Calculated properties

[LC-ωPBE-D3(BJ)/SMD//B3LYP-D4] the aqueous cleavage of the Si-O bond of Si(OH)3-OC(O)CH3 (a cluster model of deposited SiO2) by OH⁻, 3 further explicit waters, etchant at 1 mol/L, associative path (remark: this method missed its lab check; the change with temperature is unreliable): per-bond log10 TST rate (rate in s⁻¹) for 1 M etchant at T = 80 °C = 5.1
[DLPNO-CCSD(T)/CBS//B3LYP-D4 plus ωB97M-V/SMD solvation] H3O⁺-mediated Si–N hydrolysis in the SiN_x cluster model Si(NH2)3-NH2 in aqueous acid, no further explicit solvent waters, etchant at 1 M, associative pathway (remark: this method missed its lab check; the change with temperature is unreliable; with so few waters the barrier may be far off; ωB97M-V's Si-N barriers are far below those from measured etch rates): per-bond log10 TST rate (rate in s⁻¹) for 1 M etchant at T = 80 °C = 2.7, per-bond log10 TST rate (rate in s⁻¹) for 1 M etchant at T = 160 °C = 4.3
[DLPNO-CCSD(T)/CBS//B3LYP-D4 plus ωB97M-V/SMD solvation] aqueous Al(OH)2(H2O)-NHAl(OH)2(H2O) + HF2⁻ reaction (Al–N cleavage, AlN cluster model), 3 additional explicit waters, etchant concentration 1 mol/L, via initial coordination of the entering group to the metal (remark: this method missed its lab check; the change with temperature is unreliable; the metal has fewer neighbors than in many solids, so may react far more easily than its film; the metal may hold too few waters; ωB97M-V's barriers on metals are below measured ones; forms with a further bridge, which can be much lower, were left out): per-bond log10 TST rate (rate in s⁻¹) for 1 M etchant at T = 80 °C = 6.9
[LC-ωPBE-D3(BJ)/SMD//B3LYP-D4] hydrated HF2⁻ cleaving the Ge-Ge bond of Ge(OGeH3)2(GeH3)-GeH3, a cluster model of Ge under its native oxide, 3 extra explicit H2O, [etchant] = 1 M, direct route, no adduct (remark: this method missed its lab check; the change with temperature is unreliable; ωB97M-V's barriers for Ge and SiGe are far above those from measured etch rates): per-bond log10 TST rate (rate in s⁻¹) for 1 M etchant at T = 80 °C = -9.6
[ωB97M-V/C-PCM//B3LYP-D4] aqueous-phase scission of the cadmium–sulfur bond in Cd(OH)(H2O)2-SH (a molecular model for CdS) by HCl, 3 extra explicit H2O, [preassociated etchant] = 1 M, via initial coordination of the entering group to the metal (remark: this method missed its lab check; the change with temperature is unreliable; the metal has fewer neighbors than in many solids, so may react far more easily than its film; the metal may hold too few waters; ωB97M-V's barriers on metals are below measured ones): log10 of the Eyring rate constant per bond (s⁻¹) at 80 °C and 1 M preassociated etchant = 4.8
[LC-ωPBE-D3(BJ)/SMD//B3LYP-D4] the aqueous cleavage of the Si-O bond of Si(OH)3-OSi(OH)3 (a cluster model of SiO2) by water, 6 further explicit waters, in pure water, associative path (remark: this method missed its lab check; the change with temperature is unreliable): lg(k/s⁻¹) per bond from Eyring theory in pure H2O at 80 °C = 1.4, lg(k/s⁻¹) per bond from Eyring theory in pure H2O at 160 °C = 1.2
[PBE0-D3(BJ)/SMD//B3LYP-D4] aqueous-phase scission of the zirconium–oxygen bond in Zr(OH)3-OZr(OH)3 (a molecular model for ZrO2) by H3PO4, with 1 additional explicit H₂O, etchant 1 mol/L, path beginning with the incoming ligand binding to the metal (remark: this method missed its lab check; the change with temperature is unreliable; the metal has fewer neighbors than in many solids, so may react far more easily than its film; the metal may hold too few waters; ωB97M-V's barriers on metals are below measured ones; forms with a further bridge, which can be much lower, were left out): per-bond log10 TST rate (rate in s⁻¹) for 1 M etchant at T = 80 °C = 5.1, per-bond log10 TST rate (rate in s⁻¹) for 1 M etchant at T = 160 °C = 6.2
[LC-ωPBE-D3(BJ)/SMD//B3LYP-D4] the aqueous oxidation of the Si-Si bond of Si(NH2)3-SiH3 (a cluster model of silicon-rich nitride) by peracetic acid, 3 further explicit waters, etchant at 1 mol/L, multistep oxidation (remark: this method missed its lab check; the change with temperature is unreliable): per-bond log10 TST rate (rate in s⁻¹) for 1 M etchant at T = 80 °C = 6.3
[LC-ωPBE-D3(BJ)/SMD//B3LYP-D4] Ge(GeH3)(OH)F-GeH3 + HO2⁻ reaction (aqueous Ge-Ge oxidation, cluster model of Ge), stepwise oxidation mechanism, 3 additional explicit waters, etchant concentration 1 mol/L (remark: this method missed its lab check; the change with temperature is unreliable; ωB97M-V's barriers for Ge and SiGe are far above those from measured etch rates): per-bond log10 TST rate (rate in s⁻¹) for 1 M etchant at T = 80 °C = -1.3
[PBE0-D3(BJ)/SMD//B3LYP-D4] Si–Si bond cleavage by aqueous NH2O⁻ at the (111)-like SiH-Si corner site of the H-terminated Si10 cage cluster, associative pathway, 3 additional explicit waters, etchant concentration 1 mol/L (remark: this method missed its lab check; the change with temperature is unreliable): per-bond log10 TST rate (rate in s⁻¹) for 1 M etchant at T = 80 °C = -0.6
[ωB97M-V/C-PCM//B3LYP-D4] aqueous Y(OH)F(H2O)-OY(OH)2(H2O) + HF2⁻ reaction (Y–O cleavage, Y2O3 cluster model), 3 additional explicit waters, etchant concentration 1 mol/L, via initial coordination of the entering group to the metal (remark: this method missed its lab check; the change with temperature is unreliable; the metal has fewer neighbors than in many solids, so may react far more easily than its film; the metal may hold too few waters; ωB97M-V's barriers on metals are below measured ones; forms with a further bridge, which can be much lower, were left out): per-bond log10 TST rate (rate in s⁻¹) for 1 M etchant at T = 80 °C = 6.1
[r²SCAN-D4/SMD//B3LYP-D4] NH3-assisted oxidation by H2O2 in water of the Si-Ge bond in a Si(OH)3-GeH3 cluster representing SiGe, stepwise oxidation by 1 molar preassociated etchant with 3 added explicit waters (remark: this method missed its lab check; the change with temperature is unreliable; ωB97M-V's barriers for Ge and SiGe are far above those from measured etch rates): log10 of the Eyring rate constant per bond (s⁻¹) at 80 °C and 1 M preassociated etchant = 4.8
[PBE0-D3(BJ)/SMD//B3LYP-D4] aqueous-phase scission of the silicon–nitrogen bond in SiF3-NHCH3 (a molecular model for SiCN) by H3PO4, associative pathway, 3 additional explicit waters, etchant concentration 1 mol/L (remark: this method missed its lab check; the change with temperature is unreliable; ωB97M-V's Si-N barriers are far below those from measured etch rates): per-bond log10 TST rate (rate in s⁻¹) for 1 M etchant at T = 80 °C = 3.7, per-bond log10 TST rate (rate in s⁻¹) for 1 M etchant at T = 160 °C = 5.6
[PBE0-D3(BJ)/SMD//B3LYP-D4] H2O2 oxidation of the Si–H bond of the Si model cluster Si(SiH3)3–H in water, one-step oxidation, [etchant] = 1 M, 6 extra explicit H2O (remark: this method missed its lab check; the change with temperature is unreliable): per-bond log10 TST rate (rate in s⁻¹) for 1 M etchant at T = 80 °C = -8.1
[ωB97M-V/C-PCM//B3LYP-D4] the aqueous cleavage of the Si-N bond of SiF3-NHBH2 (a cluster model of SiBN) by acid hydrolysis with H3O⁺, 3 further explicit waters, etchant at 1 mol/L, associative path (remark: this method missed its lab check; the change with temperature is unreliable; probably too high, as the hydronium must stay beside the bond; ωB97M-V's Si-N barriers are far below those from measured etch rates): per-bond log10 TST rate (rate in s⁻¹) for 1 M etchant at T = 80 °C = -5.4, per-bond log10 TST rate (rate in s⁻¹) for 1 M etchant at T = 160 °C = -3.7
[r²SCAN-D4/SMD//B3LYP-D4] aqueous-phase B–O cleavage of the borosilicate glass model B(OH)F–OSi(OH)3 by the H3PO4/H3O⁺ combination, with 3 extra water molecules treated explicitly, 1 mol L⁻¹ preassembled etchant, via an associative pathway (remark: this method missed its lab check; the change with temperature is unreliable): log10 of the Eyring rate constant per bond (s⁻¹) at 80 °C and 1 M preassociated etchant = 3.7, log10 of the Eyring rate constant per bond (s⁻¹) at 160 °C and 1 M preassociated etchant = 3.5